{"compound": "Ru(0001) with one top-layer Ru atom replaced by H", "system": "H sits at the side of the vacancy, whose formation is included", "method": "rev-vdW-DF2", "remark": "this method missed its lab check on pure metals", "substitution energy of H for Ru, H from gaseous ½ H2, Ru returned to solid Ru [eV]": 0.94, "E_segr from a like site at 4.2 Å depth to this site (negative if exothermic) [eV]": -1.67}
{"compound": "Ta(110) with one top-layer Ta atom replaced by Ir", "method": "BEEF-vdW on rescaled rev-vdW-DF2 geometries", "remark": "the same calculation in rev-vdW-DF2 missed its lab check on pure metals", "Ir-for-Ta substitution energy vs. solid iridium and tantalum [eV]": -1.73, "E_segr from a like site at 4.6 Å depth to this site (negative if exothermic) [eV]": 0.10}
{"compound": "amorphous Mo2C with one Mo atom replaced by Li", "system": "mean over sites", "method": "DFT-r2SCAN", "remark": "not checked against measurements; a learned potential made the glass", "substitutional energy with respect to bulk lithium and bulk molybdenum [eV]": 0.45}
{"compound": "amorphous Cu50Zr50 with one Zr atom replaced by K", "system": "mean over sites", "method": "DFT-r2SCAN", "remark": "not checked against measurements; a learned potential made the glass; only 1 site gave a value", "substitutional energy with respect to bulk potassium and bulk zirconium [eV]": 3.42}
{"compound": "iridium substituted for one silicon atom 1.4 Å beneath the silicon-terminated (011) surface of RhSi with the MnP-type structure", "system": "axes b < a < c", "method": "rev-vdW-DF2", "remark": "this method missed its lab check on pure metals", "Ir-for-Si substitution energy vs. solid iridium and silicon [eV]": 3.13, "E_segr from a like site at 4.2 Å depth to this site (negative if exothermic) [eV]": -0.59}
{"compound": "Pd in place of one Si atom 3.2 Å below the Si-terminated Mo3Si(110) surface", "method": "rev-vdW-DF2", "remark": "this method missed its lab check on pure metals", "Pd-for-Si substitution energy vs. solid palladium and silicon [eV]": 1.29}
{"compound": "hydrogen replacing one titanium atom 4.2 Å below the silicon-terminated (021) face of C49-TiSi2", "system": "axes a < c < b, H sits at the side of the vacancy, whose formation is included", "method": "BEEF-vdW on rescaled rev-vdW-DF2 geometries", "remark": "the same calculation in rev-vdW-DF2 missed its lab check on pure metals; the real surface would probably be partly covered by its own adatoms", "substitution energy of H for Ti, H from gaseous ½ H2, Ti returned to solid Ti [eV]": 4.01, "E_segr from a like site at 4.5 Å depth to this site (negative if exothermic) [eV]": 0.09}
{"compound": "Ir in place of one Ru atom in the top plane of the Al/Ru-terminated RuAl(110) surface", "method": "BEEF-vdW on rescaled rev-vdW-DF2 geometries", "remark": "the same calculation in rev-vdW-DF2 missed its lab check on pure metals", "Ir-for-Ru substitution energy vs. solid iridium and ruthenium [eV]": -0.78, "E_segr from a like site at 4.2 Å depth to this site (negative if exothermic) [eV]": 0.02}
{"compound": "Rh_Co in CoAl(110) (Al/Co-terminated, site depth 4.1 Å)", "method": "rev-vdW-DF2", "remark": "this method missed its lab check on pure metals", "E_f(Rh_Co) vs. solid Rh and FM bulk Co [eV]": -0.77}
{"compound": "single Sn_Si substitution 4.5 Å below the Si-terminated (10-11) surface of hexagonal MoSi2", "method": "r2SCAN+rVV10 on rescaled rev-vdW-DF2 geometries", "remark": "the same calculation in rev-vdW-DF2 missed its lab check on pure metals", "E_sub (Sn replacing Si, solid α-Sn and solid Si references) [eV]": 2.11}
{"compound": "amorphous TiB2 with one Ti atom replaced by Be", "system": "mean over sites", "method": "DFT-r2SCAN", "remark": "not checked against measurements; a learned potential made the glass", "substitutional energy with respect to bulk beryllium and bulk titanium [eV]": 2.47}
{"compound": "single Ag_Sc defect 4.8 Å beneath the Sc-terminated ScSi(010) surface", "system": "axes c < a < b", "method": "BEEF-vdW on rescaled rev-vdW-DF2 geometries", "remark": "the same calculation in rev-vdW-DF2 missed its lab check on pure metals", "Ag-for-Sc substitution energy vs. solid silver and scandium [eV]": 2.53}
{"compound": "Ga in place of one Ta atom 3.3 Å below the N-terminated ε-TaN(10-11) surface", "method": "RPBE on rescaled rev-vdW-DF2 geometries", "remark": "the same calculation in rev-vdW-DF2 missed its lab check on pure metals", "reaction energy of Ga-for-Ta substitution by GaH3 gas, with 3/2 H2(g) and solid Ta as by-products [eV]": 2.14}
{"compound": "Ir in place of one Al atom 5.7 Å below the Al-terminated NiAl(100) surface", "method": "RPBE on rescaled rev-vdW-DF2 geometries", "remark": "the same calculation in rev-vdW-DF2 missed its lab check on pure metals; the clean slab may be magnetic", "Ir-for-Al substitution energy vs. solid iridium and aluminum [eV]": 1.35}
{"compound": "single Sc_Al defect 4.0 Å beneath the Al-terminated Al3Ta(110) surface", "method": "rev-vdW-DF2", "remark": "this method missed its lab check on pure metals", "Sc-for-Al substitution energy vs. solid scandium and aluminum [eV]": 0.59}
{"compound": "Ge in place of one Ti atom 0.8 Å below the Si/Ti-terminated TiSi(210) surface", "system": "axes b < c < a", "method": "r2SCAN+rVV10 on rescaled rev-vdW-DF2 geometries", "remark": "the same calculation in rev-vdW-DF2 missed its lab check on pure metals", "Ge-for-Ti substitution energy vs. solid germanium and titanium [eV]": 3.11, "E_segr from a like site at 5.1 Å depth to this site (negative if exothermic) [eV]": -1.43}